{"formula": "Y substituting for Al at the (01-12) twin boundary in corundum Al2O3", "case": "charge state 0, one solute atom per 0.98 nm²", "xc": "HSE06", "remark": "not checked against measurements", "segregation energy at the most stable site, relative to a substitutional site in bulk Al2O3 (negative = favorable segregation) [eV]": -1.23}